Simulation summary

YSc2GaN4 (I4/mmm, No. 139), -3% biaxial strain parallel to (100); GGA-PBEsol; lattice constant c 8.562 Å; density 5.636 g/cm³; mean distance to the nearest neighbour 2.101 Å; shortest distance from Sc to its first shell of neighbours 2.131 Å; longest distance from Sc to its first shell of neighbours 2.353 Å; strain normal to the (100) plane 2.127 %
InPS4 (I-4, No. 82), +1.5% biaxial strain parallel to (100); r²SCAN; lattice constant c 9.182 Å; density 2.979 g/cm³; mean distance to the nearest neighbour 2.126 Å; shortest distance from S to its first shell of neighbours 2.050 Å; longest distance from S to its first shell of neighbours 2.053 Å; strain normal to the (100) plane -0.982 %; vs experiment: unstrained InPS4 (tetragonal, I-4): c = 9.058 Å, density = 3.16 g/cm³
Li7Mg (P-6m2, No. 187); GGA-PBEsol (remark: doubtful: the k-mesh, or the interpolation on it, may be too coarse); lattice constant c 5.031 Å; density 0.753 g/cm³; mean distance to the nearest neighbour 3.029 Å; shortest distance from Li to its first shell of neighbours 3.020 Å; longest distance from Li to its first shell of neighbours 3.072 Å
rutile HfO2 (P42/mnm), +2.4% uniaxial strain along [100]; GGA-PBEsol; lattice constant c 3.189 Å; density 9.397 g/cm³; mean distance to the nearest neighbour 2.078 Å; shortest distance from Hf to its first shell of neighbours 2.078 Å; longest distance from Hf to its first shell of neighbours 2.084 Å; mean transverse strain -0.927 %; vs experiment: unstrained HfO2 (phase not stated): density = 10.2 g/cm³
MnIrGa2 (P4/mmm, No. 123), uniaxially strained by -0.5% along [100]; GGA-PBEsol; lattice constant c 6.508 Å; density 12.01 g/cm³; mean distance to the nearest neighbour 2.595 Å; shortest distance from Ir to its first shell of neighbours 2.606 Å; longest distance from Ir to its first shell of neighbours 3.254 Å; mean transverse strain 0.192 %
SrZrPd2Bi2 (R3m, No. 160), uniaxially strained by +1% along [1-100]; GGA-PBEsol; lattice constant c 23.83 Å; density 8.998 g/cm³; mean distance to the nearest neighbour 2.757 Å; shortest distance from Pd to its first shell of neighbours 2.601 Å; longest distance from Pd to its first shell of neighbours 3.122 Å; mean transverse strain -0.328 %
LaNdH6 (R-3m, No. 166), uniaxially strained by -3% along [11-20]; GGA-PBE; lattice constant c 18.98 Å; density 5.956 g/cm³; mean distance to the nearest neighbour 2.328 Å; shortest distance from H to its first shell of neighbours 2.314 Å; longest distance from H to its first shell of neighbours 2.796 Å; mean transverse strain 0.880 %
TaW2CN2 (P3m1, No. 156), under an applied pressure of 2 GPa; r²SCAN (remark: doubtful); lattice constant c 18.20 Å